crystal	space group	functional	frequency of the highest phonon mode [cm^-1]	maximum ωLO(Γ) [cm^-1]	arithmetic mean of the phonon frequencies [cm^-1]	first-moment Debye temperature [K]	largest phonon DOS gap [cm^-1]	energy of zero-point lattice vibrations [meV per atom]
CaTi₄(PO₄)₆	R3̄	r2SCAN	1239	1239	501	961	282	93.1